Simulation summary

Pd2Si (P-62m), Ge on Pd's site, the lowest of the inequivalent sites by DFT (r2SCAN) (remark: not checked against measurements) -> solution energy (against bulk Ge and bulk Pd) 2.05 eV